DFT results

1. Ba2CuOsO6 (space group I4/mmm, No. 139): DFT-r2SCAN mean atomic volume 13.3 Å^3/atom
2. BaCu3S3 (space group Pm-3n, No. 223): r²SCAN+rVV10 mean atomic volume 19.0 Å^3/atom